1. CaLaNi2Pb2 (P-3m1): PBEsol elastic modulus C33 62.83 GPa, elastic modulus C44 40.15 GPa, Poisson's ratio (Voigt–Reuss–Hill average) 0.309, isotropic aggregate VP 3.447 km/s, transverse sound velocity vt of the polycrystalline aggregate 1.813 km/s, Debye temperature (elastic) 215.0 K
2. CrCo (Pnma): MEAM (force field) volume 11.3 Å³/atom
3. K2CrAs2O8 (Pba2): PBE+U volume 16.8 Å³/atom
4. MoVPt2Se8 (P2): MS-B86bl computed band gap 0.00 eV
5. CsIrF₆ (R3̄m): SCAN (remark: doubtful: the average over energy may be far from the value at the Fermi level itself, and can even change the other way) density of states within about 0.2 eV of the Fermi energy 0.652 states/eV per atom
6. Sc₃Ag₃VTe₈ (R3̄m): PET-OMat-S (machine-learned potential) B0 44 GPa
7. BeMgGe₂As₄ (I4̄2m): PET-MAD-S 1.6 (machine-learned potential) lowest zone-center optical phonon frequency (negative if imaginary) 87.29 cm^-1
8. Ga3Al3Sb2PAs3 (Cm), -3% uniaxial strain along [100]: r2SCAN CBM effective mass 0.25 m₀
9. PtAg (R-3m), -0.5% biaxial strain in the (0001) plane: MS1 volume 15.5 Å³/atom
10. ordered LiCNSe₀.₅S₀.₅ (P1), P1 order with 56% unlike pairs: PBEsol (remark: doubtful: the cell isn't fully relaxed) E_form -0.28 eV per atom
11. CuInTe2 (Pmn21): SCAN E_form -0.27 eV per atom; vs experiment: CuInTe2 (I-42d): formation enthalpy -107.1 kJ/mol
12. Ir8Ge (I4/mmm), +1% biaxial strain in the (110) plane: PBEsol density of states within about 0.2 eV of the Fermi energy 1.164 states/eV per atom, ΔE vs. the undeformed cell 3.148 meV/atom, mean in-plane stress (negative in compression) 3.733 GPa